{"compound": "Cd2Mg3STe4", "space_group": "R3m, rhombohedral", "method": "DFT (r2SCAN)", "electron effective mass [mₑ]": 0.24}
{"compound": "Tl2AgBiCl6", "space_group": "Fm-3m, cubic", "method": "DFT (LDA)", "directional harmonic mean hole mass ⟨1/m_h*⟩⁻¹ [mₑ]": 0.397}
{"compound": "Re2SSeTe2", "space_group": "P3m1", "method": "HSE06+D3(BJ)", "remark": "doubtful", "spin polarization near E_F [%]": 64.62}
{"compound": "TaNbN", "space_group": "P4/nmm, tetragonal", "method": "DFT-PBEsol", "bulk elastic modulus [GPa]": 274}